First-principles data

We ran DFT-PBEsol on Mo substituting for Zr in ZrPd5As (space group P4/mmm) (1 in 4) and found that its DOS within ~0.4 eV of E$_{F}$ is 0.494 states/eV per atom, its spin polarization ratio near the Fermi energy is 13.23 %, its total spin magnetic moment of the cell is 1.9 μB and its maximum local spin moment is 1.274 μB.

We ran DFT-PBEsol on trigonal ZrTaC$_{2}$ (space group P3m1, trigonal) and found that its DOS within ~0.4 eV of E$_{F}$ is 0.267 states/eV per atom.

We ran r2SCAN+D4 on Si substituting for P (site 2 of 2) in B7N5P2 (space group R3m) (12.5% Si) (remark: doubtful: the k-mesh, or the interpolation on it, may be too coarse) and found that its DOS within ~0.4 eV of E$_{F}$ is 0.068 states/eV per atom.

We ran hybrid DFT (HSE06) on the orthorhombic CaMgGe(100) surface (space group Pnma, orthorhombic) (7.4 Å film) and found that its electron affinity χ is 1.91 eV.

When As substituting for Ge (next to 3 In) in Ba3In2Ge4 (space group C2/m) (1 in 12) is calculated with DFT (r2SCAN), the DOS within ~0.4 eV of E$_{F}$ is 0.239 states/eV per atom.

When the orthorhombic AgBi$_{3}$O$_{4}$Br$_{2}$(110) surface (space group Amm2, orthorhombic) (3.9 Å film) is calculated with HSE12, the computed E$_{g}$^dir is 3.720 eV.

We ran GW (G₀W₀@r2SCAN) on Al substituting for Ga (site 2 of 6) in Ga4AsSb3 (space group Cm) (12.5% Al) and found that its computed largest gap near E$_{F}$ is 0.841 eV and its computed energy of the lowest unoccupied state relative to the highest occupied state is 0.841 eV. Experiment gives undoped GaAs0.25Sb0.75 (alloy, F-43m) a band gap of 0.68 eV (polycrystal, 300 K, optical).

We ran hybrid DFT (HSE06) on hexagonal Hf$_{3}$Zr$_{3}$GaBi$_{2}$ (space group P$\bar{6}$2m, hexagonal) and found that its DOS within ~0.4 eV of E$_{F}$ is 0.303 states/eV per atom.

When the orthorhombic Rb$_{2}$TlBr$_{3}$(010) surface (space group Immm, orthorhombic) (10.1 Å film) is calculated with hybrid DFT (HSE06), the electron affinity χ is 1.42 eV.

We ran hybrid DFT (HSE06) on orthorhombic Ga$_{4}$Al$_{2}$P$_{4}$SbAs (space group Cmmm, orthorhombic) (remark: doubtful: it includes the strain energy of another functional's geometry) and found that its formation energy is -0.01 eV atom⁻¹.

When TiRhCo2 (space group P4/mmm) is calculated with DFT (r2SCAN), the DOS within ~0.4 eV of E$_{F}$ is 1.117 states/eV per atom.

When $\mathrm{Y_{La}}$ in orthorhombic LaRh$_{2}$P$_{2}$ (space group Cmme, orthorhombic) (1 in 6) is calculated with DFT (r2SCAN), the energy of substitution is 0.24 eV.